interstitial H in non-crystalline In-Si oxide of metal ratio In:Si = 14:1, mean over samples by HSE06 + transition-state theory with r²SCAN prefactors (remark: a learned potential made the glass; the activation energy is too high, to judge by measurements on In-Ga-Zn oxides) -> log10 of the defect's diffusivity in cm²/s (charge +1, at 100 °C) -17.8, log10 of the defect's diffusivity in cm²/s (charge +1, at 200 °C) -14.4, log10 of the defect's diffusivity in cm²/s (charge +1, at 300 °C) -12.1, log10 of the defect's diffusivity in cm²/s (charge +1, at 400 °C) -10.6
SiH4* → SiH3* + H* on Si-terminated PtSi(011) (b < a < c) with 5.7 F nm⁻² preadsorbed, supercell area of 1.58 nm² by RPBE//rev-vdW-DF2 (remark: the surface itself rearranges; the layer rearranges into a lower form than its reference; it may split as it lands; the layer has a lower arrangement that the search missed; counts from the reactant's rearranged layer; the reactant is unbound in this method, so this means little) -> activation barrier from the adsorbed reactant 0.78 eV
α-cristobalite SiO2(101) with 4.9 single silanols per nm², reaction O-H* + SiCl4 + pyridine → O-SiCl3* + pyridine·HCl (first ligand exchange), 1.63 nm² cell by r²SCAN+rVV10 (remark: not checked against measurements) -> co-adsorption energy of both molecules before reaction (negative if bound) -1.38 eV, reaction energy (from the separated reactants to the separated products) -0.86 eV, reaction energy (from the separated reactants to the separated products, at the best site found) -1.06 eV, reaction energy (from the separated reactants to the adsorbed products, before desorption) -2.13 eV, desorption energy of the gaseous product 1.27 eV
bare Rh(111) surface, ordered monolayer of the amine C6H7N (R-NH2 → RNH2*, R = phenyl) by rev-vdW-DF2 (remark: not checked against measurements; a small difference, which magnifies errors) -> reaction energy per added molecule (on going from 3.22 to 4.02 per nm², negative if favourable) -0.6 eV
aluminium nitride (AlN), vacancy–Y complex (VAl–YAl), charge -2, spin 1/2, about Cs symmetry, nucleus: N with 3 Al at 1.80 to 1.82 Å, 3.44 Å from the atom with the most spin, mean of 2 alike by r²SCAN on HSE06 geometries -> quadrupole coupling eQVzz/h of ¹⁴N -0.58 MHz, net spin on the atom (in its Voronoi cell) 0.022 electrons
vacant O site near the interface of SiO2 on the (001) surface of Si0.5Ge0.5 strained to Si, 5.7 Å into the amorphous SiO2 from interface 1, total charge 0, reaction: Si-Si + HF → Si-F + H-Si by HSE06 + transition-state theory with a kT/h prefactor (remark: one path at one site in one model; not checked against measurements) -> log10 of the zero-point-corrected reverse rate per second (at 125 °C) -34.5, log10 of the zero-point-corrected reverse rate per second (at 400 °C) -14.9
bare Cu2O(111), C atom (in C3H7Cl2Si; bonded to 2 H and 2 C) of reacted Si(nPr)Cl3 (split into C3H7Cl2Si (on Cu and O) and Cl (on Cu)), coverage 0.81 per nm² by PBEsol ΔSCF on r²SCAN+rVV10 geometries (remark: not checked against measurements; another termination may be more stable; the surface is metastable, as it has a lower form; includes a rearrangement of the slab; other products may be lower) -> core-level C 1s binding-energy shift (relative to C bonded to 2 H and 2 C in gaseous Si(nPr)Cl3) -0.66 eV
amorphous gallium-zinc oxide (1:1 Ga:Zn), Ga atom (bonded to 4 O; 3.34 Å from the defect) at an O vacancy holding one H (charge +1; as H on metal; the missing O was bonded to 2 Ga and 1 Zn; nearest metals Ga at 1.8 Å, Ga at 1.9 Å, Zn at 2.6 Å, Zn at 2.9 Å and Ga at 3.3 Å) by DFT (r2SCAN) (remark: not checked against measurements; a learned potential made the glass; without the cell's charged background, about 0.2 eV higher per unit of positive charge; with the core hole its sign may differ) -> initial-state Ga 1s binding-energy shift (relative to its element's mean in the defect-free film) 0.52 eV, initial-state Ga 1s binding-energy shift (relative to the same atom without the defect) 0.10 eV